Formula	Symmetry	System	Functional	Remark	Result
trigonal PuRb2Cl6	P-3m1	-	PET-OMat-S (machine-learned potential)	-	lowest Γ-point phonon frequency excluding acoustic modes (imaginary reported as negative) -25.74 1/cm
tetragonal AlBN2	P-4m2	(110)-plane biaxial strain: -1.5%	DFT (PBEsol)	-	lowest Γ-point phonon frequency excluding acoustic modes (imaginary reported as negative) 229.5 1/cm; relative permittivity ε_r (electronic contribution, averaged over directions) 4.783; direction-averaged n(0) 2.187
hexagonal Ir3PuB2	P6/mmm	(0001)-plane biaxial strain: +2.4%	r2SCAN meta-GGA	doubtful	lowest Γ-point phonon frequency excluding acoustic modes (imaginary reported as negative) 75.38 1/cm
monoclinic Sc6PSb5	C2/m	-	PET-MAD-S 1.6 (machine-learned potential)	-	lowest Γ-point phonon frequency excluding acoustic modes (imaginary reported as negative) 71.70 1/cm
orthorhombic Si4CSn3	Pmm2	-	PET-MAD-S 1.6 (machine-learned potential)	-	lowest Γ-point phonon frequency excluding acoustic modes (imaginary reported as negative) 72.59 1/cm
hexagonal Ga3Pd2Gd	P6/mmm	-	SevenNet-l3i5 (machine-learned potential)	-	lowest Γ-point phonon frequency excluding acoustic modes (imaginary reported as negative) -50.09 1/cm
monoclinic Hg3Cd3SSe5	Cm	-	MACE-MPA-0 (machine-learned potential)	-	lowest Γ-point phonon frequency excluding acoustic modes (imaginary reported as negative) 18.80 1/cm
rhombohedral Cd2SbCl	R3m	-	r2SCAN meta-GGA	-	lowest Γ-point phonon frequency excluding acoustic modes (imaginary reported as negative) 13.46 1/cm
V3Hf3GeSi2	P-62m	-	PET-OMat-S (machine-learned potential)	-	lowest Γ-point phonon frequency excluding acoustic modes (imaginary reported as negative) -117.6 1/cm
hexagonal PbAuY	P6_3/mmc	-	HSE12s+SOC	-	lowest Γ-point phonon frequency excluding acoustic modes (imaginary reported as negative) -96.73 1/cm
Hf4Sb2AsP	P-3m1	-	DFT (PBEsol)	-	lowest Γ-point phonon frequency excluding acoustic modes (imaginary reported as negative) 76.70 1/cm
trigonal Mn3MgSSe3	P3m1	-	PET-OMat-S (machine-learned potential)	-	lowest Γ-point phonon frequency excluding acoustic modes (imaginary reported as negative) 38.25 1/cm